hydroxylated α-cristobalite SiO2(101) with 4.9 single silanols per nm², etch step (*O)3Si(OH) + COF2(g) → (*O)3SiF + COF(OH)(g) (COF2 replacing OH), surface area of 1.63 nm² per cell by r²SCAN+rVV10 => r(Si-F) at the TS, bond formed 2.02 Å, r(O-C) at the TS, bond formed 1.52 Å, r(F-C) at the TS, bond broken 1.61 Å, r(Si-O) at the TS, bond broken 1.76 Å, lower bound for the TS imaginary mode (magnitude) 240 cm⁻¹